Calculated properties

FeCo(110) covered by PbZrO3(001) (distorted by relaxation) by r2SCAN+rVV10 (remark: it rests on a soft mode; an idealized interface; this method failed its lab check) -> reciprocal of the relaxed-ion interface capacitance per unit area 0.6 m²/F, EOT increase with ions allowed to relax 0.2 angstrom
P42/mnm MgF2(100) on P42/mnm RuO2(100) by r2SCAN+rVV10 (remark: an idealized interface; this method failed its lab check) -> reciprocal of the relaxed-ion interface capacitance per unit area 2.3 m²/F, EOT increase with ions allowed to relax 0.8 angstrom
body-centered cubic W(110) covered by trigonal SiO2(10-10) by r2SCAN+rVV10 (remark: an idealized interface; this method failed its lab check) -> reciprocal of the relaxed-ion interface capacitance per unit area -2.1 m²/F, EOT increase with ions allowed to relax -0.7 angstrom
Ti(0001) covered by hexagonal BN(0001) by r2SCAN+rVV10 (remark: an idealized interface; this method failed its lab check) -> reciprocal of the relaxed-ion interface capacitance per unit area -5.9 m²/F, EOT increase with ions allowed to relax -2.0 angstrom